DFT results

With HSE06 hybrid DFT, we obtain for CdBe3S3Se (Pmm2) (-1.5% uniaxial strain along [100]) a volume of 17 Å³ per atom.

Calculations on w-boron nitride (+0.75% [11-20]/[1-100] shear strain) with non-SCC DFTB (tight binding) yield a lowest optical phonon at the zone centre (negative if imaginary) of 461.5 cm⁻¹.

Calculations on the strontium calcium oxide SrCa2O3 (P-3m1) (P = 12 GPa) with DSH yield a calculated band gap of 6.6 eV.

Calculations on the lanthanum indium copper silicide La2InCuSi2 (P-6m2) (cell parameters taken from La2AgCuSi2) with r2SCAN meta-GGA yield a mean distance to the nearest neighbour of 2.731 Å and a mean distance from the In site to its 3 nearest neighbours of 2.518 Å.

Calculations on lithium niobite (LiNbO2) (uniaxially strained by -1% along [11-20]) with HSE06 hybrid DFT yield a calculated band gap of 2.3 eV.

With DFT (PBEsol), we obtain for hcp Al (P63/mmc) (+1.2% shear strain between [1-100] and [0001]) a density of states within about 0.2 eV of the Fermi level of 0.411 states/eV per atom, a mean Fermi velocity of 14.95 10⁵ m/s, an energy relative to the unstrained cell of 0.422 meV/atom and a shear stress of 0.476 GPa.

With rMS-RPBEl, we obtain for TiVGaAl (Pmmm) a volume of 15 Å³ per atom.

With MACE-MPA-0 (machine-learned potential), we obtain for intermetallic HfZr2 (I4/mmm) a volume of 23 Å³ per atom.

Calculations on the rubidium beryllium antimonide RbBeSb (P-6m2) with HSE06 hybrid DFT yield a formation energy of -0.3 eV per atom.

Calculations on the cadmium hafnium tin oxide Cd2HfSnO6 (R3) with DFT (PBEsol) yield a mean electronic relative permittivity of 4.997 and a long-wavelength refractive index (mean over directions) of 2.236.

Calculations on AgNaN2O6 (R-3) with DFT (PBEsol) yield a calculated band gap of 1.9 eV.

Calculations on the tin tantalum niobium oxide Sn2TaNbO7 (Cm) (uniaxially strained by +1% along [001]) with DFT (PBEsol) yield a volume of 14 Å³ per atom.

Calculations on intermetallic Ta2MoLi (P4/mmm) with r2SCAN meta-GGA yield a resistivity from phonons at 300 K (in the basal plane) of 23.64 μΩ cm, a resistivity from phonons at 300 K (along c) of 29.33 μΩ cm, an electron-phonon coupling constant λ of 0.741 and an electrons' mean free path at 300 K of 4.296 nm.

With DFT (PBEsol), we obtain for intermetallic PtCd5 (P-62m) a phonon-limited resistivity at 300 K of 8 μΩ cm.

With PET-OMat-S (machine-learned potential), we obtain for Al3BP3Sb (P3m1) (at 4 GPa) a lowest optical phonon at the zone centre (negative if imaginary) of 56.39 cm⁻¹.

Calculations on intermetallic Al8Cu3Ir (P422) with PET-OMAD-S (machine-learned potential) yield a shear modulus (Hill average) of 24.35 GPa, a Young's modulus (Hill average) of 68.07 GPa, a highest zone-centre vibration of the computed cell of 332.1 cm⁻¹, a Poisson's ratio (Hill average) of 0.398, a longitudinal speed of sound in a polycrystal of 5.055 km/s and a transverse speed of sound in a polycrystal of 2.084 km/s.

Calculations on diphosphorus trisulfide (P2S3) (P2_1/c) with HSE06+D3(BJ) yield a calculated smallest direct gap of 3.245 eV.

Calculations on the copper tungsten arsenide Cu3WAs2 (P-4m2) (cell parameters taken from CrCu3As2) with HSE06 hybrid DFT (remark: without LO-TO splitting) yield a highest zone-center phonon of 245 cm⁻¹.

With AM05+SOC, we obtain for the magnesium copper fluoride MgCuF4 (P2_1/c) a largest spin moment on one atom of 0.715 μB and a largest orbital moment on one atom, in size of 0.085 μB.

Calculations on Ca2Si (Fm-3m) (+3% uniaxial strain along [001]) with M05 yield a calculated band gap of 1.6 eV. Experimentally, unstrained Ca2Si (Pnma) has a band gap of 0.9 eV (298 K, from conductivity slope or optical absorption edge, not stated which).

With HSE12+SOC, we obtain for gamma-titanium aluminide (P4/mmm) a volume of 16 Å³ per atom.

With HSE06+D3(BJ), we obtain for GeInSbSe (P3m1) a volume of 28 Å³ per atom.

With r2SCAN+D3(BJ), we obtain for ScSb2Se2S2Br (C2/m) (uniaxially strained by -1% along [010]) an energy relative to the unstrained cell of 0.683 meV/atom and a uniaxial stress, positive in tension of -0.871 GPa.

Calculations on intermetallic Mn2CoZn (P4mm) with PET-OMat-S (machine-learned potential) yield a lowest optical phonon at the zone centre (negative if imaginary) of 141.3 cm⁻¹.

Calculations on the rubidium potassium mercury oxide RbKHgO2 (I4mm) with DFT (PBEsol) (remark: without LO-TO splitting) yield a highest zone-center phonon of 618 cm⁻¹.

Calculations on the cesium rhodium telluride CsRhTe2 (R-3m) with PBEsol0 yield a calculated band gap of 1.8 eV.

Calculations on ordered Sc0.875Al0.125N (Cmmm) with PET-OMat-S (machine-learned potential) (remark: without LO-TO splitting) yield a highest zone-center phonon of 654 cm⁻¹.

Calculations on Ca2Li2AsP (P-4m2) with r2SCAN meta-GGA (remark: doubtful) yield an electron effective mass of 0.62 electron masses.

With TASK, we obtain for Cr2S3Se (P3m1) a calculated band gap of 0.3 eV.

Calculations on the zirconium titanium lead oxide ZrTiPbO2 (Cmcm) with PBEsol+SOC yield a density of states within about 0.4 eV of the Fermi level of 0.626 states/eV per atom, a largest spin moment on one atom of 0.767 μB and a largest orbital moment on one atom, in size of 0.021 μB.

Calculations on TaCs3S2Se2 (Fmm2) ((001) biaxial strain, ε = -2%) with r2SCAN meta-GGA yield an energy relative to the unstrained cell of 3.844 meV/atom and a mean in-plane stress, positive in tension of -0.807 GPa.

Calculations on ordered Zr0.5Ti2.5Sn (I4/mmm) with DFT (PBEsol) yield a formation energy of -0.3 eV per atom.